{"compound": "Ti5WIn2", "space_group": "I4/mmm", "method": "PET-OMat-S (machine-learned potential)", "bulk elastic modulus [GPa]": 110}
{"compound": "Ca6SeTe5", "space_group": "C2/m", "method": "DFT-PBEsol", "bulk elastic modulus [GPa]": 42}
{"compound": "GaPSSe3", "space_group": "P1", "method": "DFT-PBEsol", "bulk elastic modulus [GPa]": 22}
{"compound": "Au1 La2 O2", "space_group": "I4/mmm", "method": "MACE-MPA-0 (machine-learned potential)", "bulk elastic modulus [GPa]": 72}
{"compound": "As1 F3 O4 Sn3", "space_group": "R3", "method": "SevenNet-l3i5 (machine-learned potential)", "bulk elastic modulus [GPa]": 8}
{"compound": "K1 Nb1 Te2", "space_group": "P6_3/mmc", "method": "DFT-PBEsol", "bulk elastic modulus [GPa]": 48}
{"compound": "Pt1 Ta1", "space_group": "Pmma", "method": "hybrid DFT (HSE06)", "bulk elastic modulus [GPa]": 268}
{"compound": "Cr1 Pb3 Se1 Te3", "space_group": "R3m", "method": "SevenNet-l3i5 (machine-learned potential)", "bulk elastic modulus [GPa]": 40}